First-principles data

PBEsol predicts that ordered Ge2.5Si0.5N4 [I-4, tetragonal] has a second-order elastic constant C33 of 289.5 GPa, a second-order elastic constant C44 of 158.3 GPa, a Voigt-Reuss-Hill Poisson ratio ν_VRH of 0.277, a H_V (empirical estimate) of 16.23 GPa, a longitudinal sound speed in the polycrystalline material of 8.002 km/s and a v_t (polycrystal) of 4.447 km/s. r²SCAN gives scandium nitride [P6_3mc, hexagonal] (in the unit cell of InN) a second-order elastic constant C33 of 135.5 GPa, a second-order elastic constant C44 of 61.92 GPa, a Voigt-Reuss-Hill Poisson ratio ν_VRH of 0.278, a longitudinal sound speed in the polycrystalline material of 7.555 km/s, a v_t (polycrystal) of 4.192 km/s and an elastic Debye temperature θ_D of 556.5 K. As measured, unstrained ScN (Fm-3m) has a Debye temperature of 721 K.